Crystal  Symmetry  Case  Functional  Result
ZnHgS2  No. 6  neutral antisite S on the Hg sublattice (S_{Hg}) (site 1 of 3), 24-atom cell, from the pure elements  DFT (PBEsol)  formation energy E_f 1.45 eV
InTi3  No. 139  (1 0 0) surface plane, 6.0 Å film  DFT (LDA)  work function φ 4.12 eV